DFT results

* (110)-oriented ZrV2Ru3 surface (P4/mmm), 6.3-Å-thick slab: mBEEF WF 4.5 eV